Calculated properties

aqueous Ta–N bond cleavage by HF and H3O⁺ in the TaO(OH)2-NHTaO(OH)2 cluster model of an oxidized tantalum nitride surface, explicit solvation by 3 extra waters, 1 molar etchant in preassociated form, bond from metal to entering group formed first
functional: ωB97M-V/SMD//B3LYP-D4
remark: this method missed its lab check; the metal has fewer neighbors than in many solids, so may react far more easily than its film; the metal may hold too few waters; ωB97M-V's barriers on metals are below measured ones; forms with a further bridge, which can be much lower, were left out
activation free energy at 25 °C (largest rise from the reactants or any earlier minimum): 54.6 kJ/mol
log10 of the pseudo-first-order Eyring rate constant per bond in s⁻¹ at 25 °C and 1 mol/L preassociated etchant: 3.2

etch reaction of Si(SiH3)2(OH)-SiH3 with NH4⁺/F⁻ (silicon cluster model, Si-Si bond breaking, aqueous), alternative to the most favorable pathway found, direct with no intermediate adduct, 3 additional explicit H₂O, 1 M preformed etchant complex
functional: LC-ωPBE-D3(BJ)/SMD//B3LYP-D4
remark: this method missed its lab check; rough, as a constrained structure stands in for a saddle
activation free energy at 25 °C (largest rise from the reactants or any earlier minimum): 93.4 kJ/mol